First-principles data

| Compound | Symmetry | System | Method | Result |
|---|---|---|---|---|
| InC$_{3}$Te | P-6m2 | temperature: 300 | r2SCAN+rVV10 | four-phonon contribution to the total scattering rate of heat-carrying phonons at 300 K (BTE, r2SCAN) 5.0 %; phonon mean free path at 50% cumulative lattice thermal conductivity at 300 K (BTE, r2SCAN) 158.3 nm |
| Tl$_{2}$Pd$_{5}$Se$_{6}$ | P4$_{2}$/mnm | temperature: 300 | r²SCAN | four-phonon contribution to the total scattering rate of heat-carrying phonons at 300 K (BTE, r2SCAN) 11.7 %; phonon mean free path at 50% cumulative lattice thermal conductivity at 300 K (BTE, r2SCAN) 15.1 nm |
| Ag$_{3}$Ge$_{2}$Si$_{3}$P$_{6}$ | I-43m | temperature: 300 | r²SCAN | four-phonon contribution to the total scattering rate of heat-carrying phonons at 300 K (BTE, r2SCAN) 17.2 % |
| CrWO$_{4}$ | C2/m | temperature: 300 | r²SCAN | four-phonon contribution to the total scattering rate of heat-carrying phonons at 300 K (BTE, r2SCAN) 2.6 %; phonon mean free path at 50% cumulative lattice thermal conductivity at 300 K (BTE, r2SCAN) 82.8 nm |
| Al$_{3}$CrO$_{6}$ | R3 | temperature: 300, grain: 20 | r²SCAN | four-phonon contribution to the total scattering rate of heat-carrying phonons at 300 K (BTE, r2SCAN) 2.4 %; phonon mean free path at 50% cumulative lattice thermal conductivity at 300 K (BTE, r2SCAN) 66.0 nm |
| SrGd$_{2}$ThAs$_{4}$ | P2/c | temperature: 300 | r2SCAN+rVV10 | four-phonon contribution to the total scattering rate of heat-carrying phonons at 300 K (BTE, r2SCAN) 6.6 %; phonon mean free path at 50% cumulative lattice thermal conductivity at 300 K (BTE, r2SCAN) 49.8 nm |
| Sc$_{3}$S$_{4}$ | I4/mmm | temperature: 300 | r2SCAN+rVV10 | four-phonon contribution to the total scattering rate of heat-carrying phonons at 300 K (BTE, r2SCAN) 8.0 %; phonon mean free path at 50% cumulative lattice thermal conductivity at 300 K (BTE, r2SCAN) 48.3 nm |
| NaLa$_{2}$Ga$_{3}$GeAs$_{4}$O$_{2}$ | P3m1 | temperature: 300 | r²SCAN | four-phonon contribution to the total scattering rate of heat-carrying phonons at 300 K (BTE, r2SCAN) 8.2 %; phonon mean free path at 50% cumulative lattice thermal conductivity at 300 K (BTE, r2SCAN) 28.3 nm |
| LuCl | P-6m2 | temperature: 300 | r²SCAN | four-phonon contribution to the total scattering rate of heat-carrying phonons at 300 K (BTE, r2SCAN) 14.5 %; phonon mean free path at 50% cumulative lattice thermal conductivity at 300 K (BTE, r2SCAN) 7.9 nm; relative increase in r²SCAN κ$_{lat}$ at T = 300 K on removing phonon-isotope scattering 0.8 % |
| Ge24Se5 | Imm2 | temperature: 300 | r²SCAN | four-phonon contribution to the total scattering rate of heat-carrying phonons at 300 K (BTE, r2SCAN) 17.4 %; phonon mean free path at 50% cumulative lattice thermal conductivity at 300 K (BTE, r2SCAN) 20.9 nm |
| Cu$_{3}$GeO$_{4}$ | P2/m | temperature: 300 | r²SCAN | four-phonon contribution to the total scattering rate of heat-carrying phonons at 300 K (BTE, r2SCAN) 18.1 %; phonon mean free path at 50% cumulative lattice thermal conductivity at 300 K (BTE, r2SCAN) 21.9 nm |
| Sr$_{2}$AgSc$_{2}$Ge$_{2}$VO$_{12}$ | I4$_{1}$/acd | temperature: 300 | r²SCAN | four-phonon contribution to the total scattering rate of heat-carrying phonons at 300 K (BTE, r2SCAN) 15.3 %; phonon mean free path at 50% cumulative lattice thermal conductivity at 300 K (BTE, r2SCAN) 4.4 nm |